Computed values

## Fe2Ge [P-62m], Cr substituting for Fe (12-fold site), 1 in 18
PET-OMat-S (machine-learned potential) results
ΔE_sub: 0.40 eV

## Ge6TeSe2S3 [#1]
rev-vdW-DF2 results
atomic volume: 23.7 Å³ per atom

## Sb4Se3Te3, substitutional Pb on the Sb site (Pb(Sb)) (site 2 of 4) in a sheet, substitution level 1/8
r2SCAN results
remark: doubtful
net magnetic moment of the simulation cell (spin only): 1 Bohr magnetons

## ZrNiCuAl [F-43m], (110) surface, 4.3 Å film
HSE06 results
calculated lowest direct band-gap energy E_dir: 0.517 eV

## PtBiSe [P213], Pb substituting for Bi, 1 in 8
HSE06 results
ΔE_sub: -0.14 eV

## Ta2Ru3Co3 [#115], substitutional Nb on the Ta site (Nb(Ta)) (next to 8 Co and 4 Ru), substitution level 1/8
LDA results
density of states N(E) averaged over approximately EF ± 0.4 eV: 1.133 states/eV per atom

## Ca10PbSb5 [#12], dopants on nearby sites
HSE06 results
remark: doubtful: the average over energy may be far from the value at the Fermi level itself, and can even change the other way
density of states N(E) averaged over approximately EF ± 0.4 eV: 0.183 states/eV per atom

## NbWMoCo5 [#38], neutral antisite Mo on the W sublattice (Mo(W)), supercell of 32 atoms
r2SCAN results
average outward relaxation of the first-neighbor shell around the defect: 0.001 Å
largest displacement of a host atom: 0.022 Å

## half-Heusler MgPdSb
HSE06 results
calculated energy gap: 0.00 eV

## TiNb3C2As2(11-20) surface [#156], film 8.2 angstroms in thickness
BEEF-vdW results
remark: doubtful: it includes the strain energy of another functional's geometry
γ_surf: 2.32 J/m²

## Ca2PbBr6, isolated sheet
PBEsol results
ionization potential: 6.99 eV

## MnPd2Ga(100) surface [#139], film 4.0 angstroms in thickness
r2SCAN results
magnetization M: 1.17 Bohr magnetons per atom

## Sr2MnCu3As4 [#115]
SevenNet-0 (machine-learned potential) results
remark: not the ground state
elastic stiffness constant C44: 23.04 GPa
isotropic Poisson ratio (VRH): 0.369

## InSbO3 [#148], isolated sheet, 2L
r²SCAN+D3(BJ) results
cleavage energy Ecl: 0.25 J/m²

## Y4Sc3(101) surface [#139], film 10.2 angstroms in thickness
PET-OMat-S (machine-learned potential) results
γ_surf: 0.95 J/m²

## Rb2PdF3Br [#38]
HISS results
remark: doubtful
orientationally averaged effective hole mass (harmonic average): 1.594 m_e

## L12 AgCu3(111) surface, film 8.6 angstroms in thickness
r2SCAN results
γ_surf: 1.25 J/m²

## Pt4Ni3PdAu4Ga4 [I4mm]
HSE12s results
calculated energy gap: 0.00 eV

## Ba2Fe2OSe2F2(100) surface [#139], film 6.2 angstroms in thickness
PBEsol results
average nearest-neighbor distance: 2.337 Å
separation of the film's two opposite outermost atomic planes: 4.558 Å
shortest interatomic distance: 1.885 Å

## Pt7Cu2 [#162], neutral interstitial B atom (B(i)), in the platinum-rich limit, using a cell of 27 atoms
HSE06 results
remark: doubtful: it includes the strain energy of another functional's geometry
E_f: -0.37 eV

## Zr4Nb4BiSb3 [#38]
PBEsol results
enthalpy of formation: -0.49 eV per atom

## Sc2InN3 [C2/c], (010) surface, 14.4 Å film
PBEsol results
ionization potential: 4.22 eV

## Mg2Au4AgZn [#123], neutral antisite Ag on the Au sublattice (Ag(Au)), supercell of 32 atoms
HSE06 results
density of states N(E) averaged over approximately EF ± 0.4 eV: 0.238 states/eV per atom

## YTaO4(110) surface [#109], film 7.3 angstroms in thickness
sX-LDA results
CBM depth below vacuum: 3.58 eV

## RuNi2Cu2 [R-3m]
PET-OMat-S (machine-learned potential) results
enthalpy of formation: 0.08 eV per atom

## NiAgCu4Al2(11-20) surface [#160], film 10.3 angstroms in thickness
SevenNet-0 (machine-learned potential) results
γ_surf: 1.11 J/m²

## Bi3GaS3Te2Se [#6]
HSE06 results
remark: doubtful: it includes the strain energy of another functional's geometry
energy of mixing ΔE_mix (reference states: Bi3GaS3Te3 and Bi3GaS3Se3, both in space group Pm): -1.689 meV per atom

## ZrSe2Cl2 [C2/m], sheet, 2 layers
TASK results
CBM depth below vacuum: 4.02 eV

## Pd3AuBi2Sb6 [#148]
OFR2 results
density of states N(E) averaged over approximately EF ± 0.4 eV: 0.397 states/eV per atom

## NbPt3Al2 [P4/mmm], (101) surface, 13.7 Å film
SevenNet-l3i5 (machine-learned potential) results
γ_surf: 1.66 J/m²

## CuSiO3 [#51]
LDA+U results
remark: not the ground state
maximum site-projected spin moment: 0.694 Bohr magnetons

## WS2O [P4/mmm]
SOGGA results
density of states N(E) averaged over approximately EF ± 0.4 eV: 0.302 states/eV per atom